MoH2Cp2 adsorbed on Si-terminated tetragonal MoSi2(112) precovered with 4.8 I per nm², 1.65 nm² cell
functional: rev-vdW-DF2
remark: the surface itself rearranges; the layer rearranges into a higher form than its reference, and a lower one may exist
shortest bond from adsorbate Mo to surface Si: 2.76 Å
longest Mo-C bond length within the adsorbate: 2.34 Å
longest C-C bond length within the adsorbate: 1.44 Å
Mo-H bond length within the adsorbate: 1.70 Å